First-principles data

GGA-PBEsol run on BaAg2Te2 in Pnma, (010) surface, 9.2 Å film finished: E_vac − E_VBM = 4.29 eV
r2SCAN meta-GGA run on KB6 in Pm-3m, Cl substituting for B, 1 in 24 finished: average DOS within approximately ±0.4 eV of the Fermi level = 0.086 states/eV per atom
r²SCAN+rVV10 run on W2MoVSe8 in Pmm2, Nb substituting for W (site 2 of 2), 1 in 4 finished: substitutional energy = -1.01 eV
r²SCAN+SOC run on BaCa3Ir in R-3m, substitutional strontium impurity at the barium site, substitution level 1/7 (remark: doubtful: it includes the strain energy of another functional's geometry) finished: substitutional energy = 0.00 eV
MACE-MPA-0 (machine-learned potential) run on Ag2Cu5 in I4/mmm finished: average volume per atom = 13.8 Å^3/atom
HISS run on La3Bi2S (11-20) surface in P-3m1, 6.7 Å slab finished: average DOS within approximately ±0.2 eV of the Fermi level = 0.319 states/eV per atom
HSE06 hybrid DFT run on LaRhPdSbAs, thin film exposing the (100) face, film thickness ~9 Å, plane indexed on the ordered lattice, Ir replacing the outermost Rh atoms finished: average DOS within approximately ±0.2 eV of the Fermi level = 0.405 states/eV per atom
HSEsol run on SrPO3F (001) surface in P2_1/c, 10.3 Å slab finished: EA = 1.39 eV